DFT results

rev-vdW-DF2 run on C6H6 adsorbed on the Co(0001) surface finished: nearest surface Co distance from adsorbate C = 2.01 Å, internal C-C bond length of the adsorbate = 1.44 Å